[DFT (PBEsol)] monoclinic Ca₂Hf₃O₈ in No. 12, +2.25% shear, axes [100] and [010]: energy relative to the unstrained structure = 0.735 meV atom⁻¹, shear stress = 0.752 GPa
[PET-MAD-S 1.6 (machine-learned potential)] 2H-silicon carbide in No. 186, uniaxial strain ∥ [112̄0]: +1%, transverse dimensions constant: energy relative to the unstrained structure = 1.439 meV atom⁻¹, uniaxial stress (tension positive) = 4.471 GPa
[PBEsol+D3(BJ)] Cs2RbTlCl4 in I4/mmm, +1% uniaxial strain along [001]: energy relative to the unstrained structure = 0.493 meV atom⁻¹, uniaxial stress (tension positive) = 0.431 GPa
[DFT (PBEsol)] orthorhombic BaLaAgS₃ in No. 63, -1.5% uniaxial deformation along [001]: energy relative to the unstrained structure = 1.396 meV atom⁻¹, uniaxial stress (tension positive) = -1.194 GPa
[DFT-LDA] HfRuI6 in P-31m, +1.5% biaxial strain in the (0001) plane: energy relative to the unstrained structure = 1.305 meV atom⁻¹, mean biaxial stress (tension positive) = 0.391 GPa
[DFT-LDA] antiperovskite Ca₃SnO, (110) in-plane biaxial strain of +1.5%: energy relative to the unstrained structure = 4.149 meV atom⁻¹, mean biaxial stress (tension positive) = 2.085 GPa
[r2SCAN meta-GGA] monoclinic LaLuNb₂O₈ in No. 8, (001) in-plane biaxial strain of -2%: energy relative to the unstrained structure = 8.100 meV atom⁻¹, mean biaxial stress (tension positive) = -4.796 GPa
[MACE-MPA-0 (machine-learned potential)] AgPbBr3 in Pm, -1.2% biaxial strain in the (001) plane (remark: doubtful): energy relative to the unstrained structure = 0.980 meV atom⁻¹, mean biaxial stress (tension positive) = -0.338 GPa
[rVV10] HgCN2 in P21/c, +1.2% uniaxial strain along [001]: energy relative to the unstrained structure = 0.160 meV atom⁻¹, uniaxial stress (tension positive) = 0.260 GPa
[r²SCAN+D3(BJ)] 3R-MoSSe in R3m, -1.5% biaxial strain in the (0001) plane: energy relative to the unstrained structure = 7.348 meV atom⁻¹, mean biaxial stress (tension positive) = -4.040 GPa
[MACE-MPA-0 (machine-learned potential)] Cu2NiSiO4 in P2/m, -0.8% uniaxial strain along [001]: energy relative to the unstrained structure = 0.580 meV atom⁻¹, uniaxial stress (tension positive) = -2.203 GPa
[DFT (PBEsol)] chalcopyrite magnesium silicon arsenide, (110) biaxial strain, ε_∥ = -3%, ε_⊥ = 0: energy relative to the unstrained structure = 19.25 meV atom⁻¹, mean biaxial stress (tension positive) = -4.565 GPa